First-principles data

I4/mmm VNi3(001) on Pm-3m LaAlO3(100), fit 2 | r2SCAN+rVV10 (remark: this method failed a lab check: work of separation) | W_sep 2.12 J m-2
BeTe (100)/SrZnF4 (001) junction | r2SCAN+rVV10 with HSE06 band edges | hole barrier from BeTe into SrZnF4 7.36 eV | electron barrier from SrZnF4 into BeTe 2.08 eV
Si2CN4 (100) covered by RbH (110) | r2SCAN+rVV10 | W_sep 1.23 J m-2 | minimum distance across the interface d_min 1.49 angstrom | dipole potential step across the interface -1.48 eV
I4/mmm WSi2(110) on Cm InGa3N4(010) [wurtzite (11-20)] | r2SCAN+rVV10 (remark: this method failed a lab check: work of separation) | W_sep 2.02 J m-2
R-3m Bi2Te3(0001) on P21/c Ba2Bi2O5(10-1) | r2SCAN+rVV10 with HSE06 band edges | hole barrier from Bi2Te3 into Ba2Bi2O5 -0.341 eV | electron barrier from Ba2Bi2O5 into Bi2Te3 -2.81 eV
Ca3VN3 (010) covered by NbAs2 (10-1) | r2SCAN+rVV10 | minimum distance across the interface d_min 2.93 angstrom | dipole potential step across the interface 2.65 eV
Pb(111) on Ti-ended CaTiO3(010) (orthorhombic perovskite structure) | r2SCAN+rVV10 | metal–substrate distance 2.69 angstrom
BaS (100) covered by HfIr3 (100) | r2SCAN+rVV10 (remark: this method failed a lab check: work of separation) | W_sep 1.60 J m-2
ZnSeTe (Te content 56.25%)/CdMgSe (Cd content 6.25%) heterojunction, pseudomorphic on CdSe(001) | HSE06+SOC | electron barrier from ZnSe0.4375Te0.5625 into Cd0.0625Mg0.9375Se 0.174 eV | hole barrier from ZnSe0.4375Te0.5625 into Cd0.0625Mg0.9375Se 1.33 eV | calculated energy gap of ZnSe0.4375Te0.5625 1.65 eV | calculated energy gap of Cd0.0625Mg0.9375Se 3.16 eV
Y4C5 (100)/InGa3N4 (010) [wurtzite (11-20)] interface | r2SCAN+rVV10 with HSE06 band edges (remark: this method failed a lab check: a barrier's change between two metals on one substrate) | electron barrier height 0.261 eV | hole barrier height 1.93 eV
Im-3m K(110) on R-3m NaHoS2(10-14) | r2SCAN+rVV10 (remark: this method failed a lab check: work of separation) | W_sep 0.293 J m-2
P42/nmc ZrO2(101) on Fm-3m HfO2(111) | r2SCAN+rVV10 | W_sep 2.74 J m-2 | minimum distance across the interface d_min 2.08 angstrom | dipole potential step across the interface -0.175 eV
trigonal Mn4FeGe3(2-1-12) surface (space group P-31m, #162) | DFT (r2SCAN) | surface energy γ 1.3 J m-2
ScAl3 (111) covered by Nb5N6 (0001) | r2SCAN+rVV10 | W_sep 2.09 J m-2 | minimum distance across the interface d_min 2.96 angstrom | ΔΦ (Nb5N6 relative to ScAl3) -0.806 eV
AgCoO2 (10-10) covered by PtSb (10-10) | r2SCAN+rVV10 | minimum distance across the interface d_min 2.06 angstrom | dipole potential step across the interface 0.0703 eV
PbClF (001)/monoclinic Al2O3 (100) junction | r2SCAN+rVV10 with HSE06 band edges | hole barrier from PbClF into Al2O3 -0.562 eV | electron barrier from Al2O3 into PbClF -2.91 eV
Ia-3 Sc2O3(110) on Pn-3m SiC2N4(110), fit 2 | r2SCAN+rVV10 | W_sep 0.246 J m-2
Rb3AuO (110) covered by cubic ZnS (110) | r2SCAN+rVV10 | W_sep 0.970 J m-2 | minimum distance across the interface d_min 1.86 angstrom | dipole potential step across the interface 3.82 eV
PtO2 (010) covered by HfS3 (001) | r2SCAN+rVV10 | W_sep 0.293 J m-2 | minimum distance across the interface d_min 2.92 angstrom | dipole potential step across the interface -0.959 eV
CaC4O4 (space group I41/amd) | r2SCAN+rVV10 | atomic volume 13 Å³ per atom
LiRhO2 (0001)/monoclinic BiVO4 (11-1) junction | r2SCAN+rVV10 with HSE06 band edges | hole barrier from LiRhO2 into BiVO4 1.25 eV | electron barrier from BiVO4 into LiRhO2 1.49 eV
CuZn2AlSe4 (space group I-42m) | hybrid DFT (HSE06) | calculated bandgap 2.3 eV
Cs2P3 (111)/YF3 (010) junction | r2SCAN+rVV10 with HSE06 band edges | hole barrier from Cs2P3 into YF3 7.51 eV | electron barrier from YF3 into Cs2P3 -1.41 eV
SrV2O6 (100)/Ca2AsI (0001) junction | r2SCAN+rVV10 with HSE06 band edges | hole barrier from SrV2O6 into Ca2AsI -3.52 eV | electron barrier from Ca2AsI into SrV2O6 -1.42 eV